{"formula": "CH3-terminated amorphous SiO2 (4.1 Si-CH3 nm⁻²)", "case": "C atom (in C4H8O; bonded to H, O and C, and to C of the surface) of reacted butanal (turned into C5H11O (with CH3 from the slab, on Si)), coverage 0.69 per nm²", "xc": "r2SCAN+rVV10", "remark": "one small patch, and a learned potential made the glass; other products may be lower", "length of the C–H bond [Å]": 1.09, "length of the C–O bond [Å]": 1.45, "interatomic distance between bonded C atoms [Å]": 1.52, "d(C–C) to the surface [Å]": 1.52, "height above the topmost non-hydrogen atom of the adsorbate-free surface [Å]": -1.1}
{"formula": "OH-terminated a-InGaZnO4 (rearranged) after substitution of Br for 1.7 OH per nm²", "case": "reaction OH(surface) + HBr(g) → Br(surface) + H2O(g), 1.16 nm² cell", "xc": "(RPA+rSE)@PBEsol//r2SCAN+rVV10", "remark": "not checked against measurements; one patch of a glass that a learned potential made", "ΔEr averaged over coverage from 0 to this value [eV]": -0.83}